Calculated properties

Compound  Symmetry  System  Method  Remark  Result
LaPdTl  No. 157  -  r2SCAN-L  -  DOS near EF (about ±0.4 eV) 0.652 states/eV per atom
AlNb2Ru3  No. 123  -  vdW-DF  -  DOS near EF (about ±0.2 eV) 0.883 states/eV per atom
AgAuBaMg2  No. 107  (1 0 0) surface, 6.7 Å film  HSEsol  -  DOS near EF (about ±0.2 eV) 0.395 states/eV per atom
Bi2Br2MgMnS4  No. 12  As(S) center (4-fold site), 1 in 12  DFT (r2SCAN)  not the ground state  net μ_spin per cell 14 μB; largest local magnetic moment (spin contribution) 4.476 μB
BaCo2B2  I4/mmm  neutral B vacancy, 25-atom cell  DFT (r2SCAN)  -  DOS near EF (about ±0.4 eV) 0.569 states/eV per atom
Mo8Ru  No. 139  -  WC  -  calculated bandgap energy 0.0 eV
Ge2MgSc2  No. 127  -  hybrid DFT (HSE06)  -  calculated bandgap energy 0.0 eV
ScZr2P  Cmcm  Sb substituting for P, 1 in 6  DFT (r2SCAN)  -  cell parameter a 3.602 Å; lattice constant b 10.66 Å; length of lattice vector c 8.610 Å; average bond length at the dopant site (9 nearest neighbors) 2.922 Å; change in cell volume per atom 2.812 %